DFT results

Formula, Symmetry, Case, Theory, Result
hexagonal Ti2PtNiAl2, P-6m2, -, PBEsol, average DOS within approximately ±0.2 eV of the Fermi level 0.760 states/eV per atom; direction-averaged Drude plasma frequency 4.577 eV; Drude plasma frequency for light polarized in the basal plane 2.929 eV; Drude ħω_p (c-axis component) 6.760 eV; (ρλ)_avg over directions 9.702 10⁻¹⁶ Ω m²; basal-plane ρλ 20.88 10⁻¹⁶ Ω m²
tetragonal HfPtPdCu, I-4m2, -, LDA (VWN), average DOS within approximately ±0.2 eV of the Fermi level 0.367 states/eV per atom; avg. Fermi velocity vF 5.505 10⁵ m/s
tetragonal Ca2AuMg, P4/mmm, on the lattice of Ca2AuAg, PBEsol, average DOS within approximately ±0.2 eV of the Fermi level 0.759 states/eV per atom; avg. Fermi velocity vF 4.836 10⁵ m/s
orthorhombic Hg4SSe2Te, Cmmm, on the lattice of Eu4SSe2Te, LDA+U, average DOS within approximately ±0.2 eV of the Fermi level 0.659 states/eV per atom